[La(C2O4)2(H2O)4]- (solvent: water) (dodecahedral, singlet, ligand bound by 4 carboxyl O; ligand, in any protonation state: oxalate) was studied in ωB97M-V/SMD//B3LYP-D4 with no outer waters, where its min. Wiberg BO for La–O(carboxyl) equals 0.32, its largest Wiberg bond index between La and a carboxyl O of the ligand equals 0.34, its lowest La–O(H2O) WBI equals 0.22 and its highest Wiberg bond index (WBI) between La and a coordinated water molecule equals 0.24.